Calculated properties

Calculations on Mg2Te3O8 (C2/c, monoclinic) with PBEsol yield a mean distance from the Mg site to its 5 nearest neighbours of 2.078 Å.